1. CNH on Pt(111): rev-vdW-DF2 (remark: this method missed its lab check) E_form (ref. CH4(g), NH3(g), H2(g)) 1.62 eV
2. (O2)_i in a-InZnO (In:Zn = 2:1), at a site beside a void where it rests at charge 0 as a triplet O2 molecule, with O bonded to no metal, and O bonded to Zn at 2.27 Å, Zn at 2.45 Å, Fermi level at the conduction band minimum, against O2 gas: HISS (remark: a learned potential made the glass; not checked against measurements, and a related check on crystals missed; without dispersion; one site in one model) energy required to form the defect in charge state 0 1.14 eV, energy required to form the defect in charge state -1 0.40 eV, energy required to form the defect in charge state -2 -0.38 eV
3. interstitial C near the interface of SiO2 on the polar faces of 4H-SiC, 0.9 Å into the amorphous SiO2 from interface 1, the Si face, (0001), of 4H-SiC against SiO2, bonded to 1 C + 1 O + 1 Si at charge +2, bonded to 1 C + 2 Si at charge -2, Fermi level at the VBM of 4H-SiC, against graphite: r2SCAN meta-GGA (remark: one site in one model; the defect moves or rebonds away from this site; not checked against measurements) formation energy of the +2 charge state -0.20 eV, formation energy of the 0 charge state 1.37 eV, formation energy of the -1 charge state 3.28 eV, formation energy of the -2 charge state 6.01 eV
4. additional H adatom on Ir(211) already carrying 5.5 H atoms/nm², 1.82 nm² of surface per periodic cell: optB88-vdW//rev-vdW-DF2 (remark: the same calculation in rev-vdW-DF2 missed its lab check on clean surfaces) reaction energy of formation from gaseous H2 -0.38 eV
5. near-interface O vacancy in SiO2/Si3N4, d = 0.4 Å from interface 1 into a-SiO2, local coordination 2 × Si, EF = EV (a-Si3N4), μ ref. O2 molecule: HSE06 hybrid DFT (remark: one site in one model; the carrier is trapped on other atoms nearby; not checked against measurements) formation energy of the -1 charge state 8.46 eV, formation energy of the -2 charge state 12.27 eV
6. CHC(O)CO on Cu(111): optB88-vdW//rev-vdW-DF2 (remark: the same calculation in rev-vdW-DF2 missed its lab check) E_form (ref. CH4(g), H2O(g), H2(g)) 6.15 eV
7. AlH(CH3)2Br* on γ-TiAl(110) with Al termination: r2SCAN+rVV10//rev-vdW-DF2 (remark: the same calculation in rev-vdW-DF2 missed its lab check; a bond is so stretched that an adsorbate may be little more than its pieces; some starts fell apart, so it may be short-lived; the slab's lower magnetic state isn't used) formation energy ΔEf with respect to solid aluminum and gaseous HBr, CH4 and H2 -1.48 eV
8. SiCl2F adsorbed on Ru/Si-terminated CsCl-type RuSi(110): rev-vdW-DF2 (remark: this method missed its lab check) formation energy (gas-phase reference states: HF, SiH4, HCl, H2) -4.26 eV
9. interstitial O in amorphous In-Ga oxide (In:Ga = 2:1), mean over 3 sites with 1 In + 2 Ga around the defect's anion, Fermi level at the conduction band minimum, against ½O2: HSE06 hybrid DFT (remark: a learned potential made the glass; not checked against measurements, and a related check on crystals missed) energy required to form the defect in charge state -2 -0.31 eV
10. MoO2(CH3C(O)CC(CH3)O)(acac) adsorbed on Mo(110), acac: acetylacetonate: RPBE//rev-vdW-DF2 (remark: the same calculation in rev-vdW-DF2 missed its lab check; close to its periodic image, so may depend on the cell's size) formation energy ΔEf with respect to solid molybdenum and gaseous CH4, H2O and H2 10.17 eV
11. oxygen vacancy in amorphous In–Ga–Zn–O (In:Ga:Zn = 4:2:3), mean over sites, Fermi level at the conduction band minimum, against ½O2: HSE06 (relaxed in HSE06) (remark: a learned potential made the glass; not checked against measurements) energy required to form the defect in charge state +2 3.08 eV
12. N(CH3)2 adsorbed on Si-terminated TaSi2(10-12): optB88-vdW//rev-vdW-DF2 (remark: the same calculation in rev-vdW-DF2 missed its lab check) E_form (ref. CH4(g), NH3(g), H2(g)) 0.56 eV
13. missing O atom near the interface of amorphous SiO2 with amorphous InGaZnO4, atomistic model 2, site with 3 Ga and 1 In neighbors in amorphous InGaZnO4, 6.6 Å away from interface 1, electron chemical potential at the a-InGaZnO4 VBM, with respect to O2 molecules: HSE06 hybrid DFT (remark: one site in one model; a nearby site is lower; a lower state of another sort isn't counted; a lower structure may be missing; not checked against measurements) formation energy of the +2 charge state 0.21 eV
14. interstitial H near the interfaces of HfO2 on an interfacial SiO2 layer on Si(001), 0.2 Å into the amorphous SiO2 from interface 1, the upper (001) face of Si against SiO2, bonded to 2 Si at charge +1, bonded to 1 Si at charge -1, Fermi level at the VBM of Si, against H2 molecules: HISS (remark: one site in one model; its depth differs with its charge; not checked against measurements) formation energy of the +1 charge state 0.23 eV
15. SiH3SiH/MoSi2(10-11) (hexagonal phase, Si termination): r2SCAN+rVV10//rev-vdW-DF2 (remark: the same calculation in rev-vdW-DF2 missed its lab check; the surface itself rearranges; some starts fell apart, so it may be short-lived) ΔEf [SiH4(g)/H2(g) reference] -1.49 eV
16. SiI3 adsorbed on Si-terminated HfSi(210) (axes b < c < a): r2SCAN+rVV10//rev-vdW-DF2 (remark: the same calculation in rev-vdW-DF2 missed its lab check; an adsorbate has partly split; some starts fell apart, so it may be short-lived) E_form (ref. HI(g), SiH4(g), H2(g)) -4.63 eV
17. CCHCHCHC adsorbed on Ni/Si-terminated NiSi(010) (axes b < a < c): rev-vdW-DF2 (remark: this method missed its lab check; the surface itself rearranges) ΔEf [CH4(g)/H2(g) reference] 5.87 eV
18. CH3CCHN(CH3)CH3 adsorbed on Al/Ni-terminated NiAl(110): RPBE//rev-vdW-DF2 (remark: the same calculation in rev-vdW-DF2 missed its lab check) E_form (ref. CH4(g), NH3(g), H2(g)) 6.88 eV
19. CCHCHCHCCHCH2CO on Rh(111): rev-vdW-DF2 (remark: this method missed its lab check) E_form (ref. CH4(g), H2O(g), H2(g)) 7.32 eV
20. F interstitial defect in amorphous InGaZnO4, cooling rate = 270 K/ps, site where it relaxes to a fluoride ion in the -1 charge state, d(F–Zn) = 2.21 Å, d(F–In) = 2.21, 2.28 Å, EF = EC, μ_F = ½E(F2): HSE06 (relaxed in HSE06) (remark: a learned potential made the glass; not checked against measurements; one site in one model) energy required to form the defect in charge state -1 -3.26 eV
21. surface-bound SiCl2N(CH3)2 on silicon-terminated Mo3Si(110): r2SCAN+rVV10//rev-vdW-DF2 (remark: the same calculation in rev-vdW-DF2 missed its lab check) formation energy with respect to gaseous CH4, NH3, SiH4, HCl and H2 -1.82 eV
22. Cp adsorbed on N/Ti-terminated TiN(100): r2SCAN+rVV10//rev-vdW-DF2 (remark: the same calculation in rev-vdW-DF2 missed its lab check) ΔEf [CH4(g)/H2(g) reference] 5.30 eV
23. an O vacancy near the interface of SiO2 on Si0.75Ge0.25(110) strained to Si, 5.5 Å into the amorphous SiO2 from interface 2, at a site bonded to 2 Si, Fermi level at the VBM of Si0.75Ge0.25, against O2 molecules: HSE06 hybrid DFT (remark: one site in one model; not converged with the cell's size; not checked against measurements) formation energy of the +2 charge state 8.25 eV
24. surface-bound Co(PF3) on silicon-terminated CoSi2(111): optB88-vdW//rev-vdW-DF2 (remark: the same calculation in rev-vdW-DF2 missed its lab check) formation energy ΔEf with respect to solid cobalt and gaseous HF, PH3 and H2 -3.51 eV
25. SiH2 on Ru(0001): RPBE//rev-vdW-DF2 (remark: the same calculation in rev-vdW-DF2 missed its lab check) ΔEf [SiH4(g)/H2(g) reference] -1.60 eV
26. water interstitial (H2O or 2 OH) in amorphous In-Ga-Zn oxide of atomic ratio In:Ga:Zn = 1:1:2, at a site beside a void where it rests at charge 0 as two hydroxyls, with O bonded to Ga at 1.91 Å, In at 2.13 Å, and O bonded to Zn at 1.98 Å, In at 2.21 Å, Fermi level at the conduction band minimum, against water vapour: HISS (remark: a learned potential made the glass; not checked against measurements, and a related check on crystals missed; without dispersion; one site in one model; includes a lasting rearrangement of the glass) energy required to form the defect in charge state 0 -1.20 eV
27. adsorbed SiHCH3 on Si-terminated tetragonal WSi2(112): rev-vdW-DF2 (remark: this method missed its lab check) E_form (ref. CH4(g), SiH4(g), H2(g)) -0.51 eV
28. a-Ga2O3 with interstitial H, mean over sites, Fermi level at the conduction band minimum, against ½H2: HISS (remark: a learned potential made the glass; not checked against measurements) energy required to form the defect in charge state +1 0.55 eV, energy required to form the defect in charge state -1 -0.10 eV, formation energy E_form at net charge -1, using only hydride-type structures at net charge -1 0.12 eV
29. self-trapped holes (peroxide, charge state +2) in amorphous In-Ga-O (In:Ga = 1:2), localized within a few Å of a VBM O site, initial d(O–Ga) = 1.84, 1.87, 1.89 Å, EF = E_CBM, vs. the pristine film: r2SCAN meta-GGA (remark: a learned potential made the glass; not checked against measurements, and a related check on crystals missed; one site in one model) energy required to form the defect in charge state +2 3.63 eV
30. missing O atom near the interface of a SiO2 film on Si(111), d = 2.5 Å into a-SiO2 from interface 2, 2 Si nearest neighbors, EF − EV(Si) = 0, O2-molecule chemical potential: HSE06 hybrid DFT (remark: one site in one model; a lower state of another sort isn't counted; not checked against measurements) formation energy of the +1 charge state 7.46 eV
31. F_O in amorphous In-Ga-Zn-O (In:Ga:Zn = 10:1:1), at an O site originally bonded to In at 2.08 Å, Zn at 2.09 Å, In at 2.11 Å, In at 2.52 Å, Fermi level at the conduction band minimum, against ½F2 and ½O2: HISS (remark: a learned potential made the glass; not checked against measurements; one site in one model; may include the glass's own relaxation) energy required to form the defect in charge state +1 -1.30 eV
32. CH3CH(CH3)NCHCNC(CH3)CH3 adsorbed on Ni(111): RPBE//rev-vdW-DF2 (remark: the same calculation in rev-vdW-DF2 missed its lab check) E_form (ref. CH4(g), NH3(g), H2(g)) 9.87 eV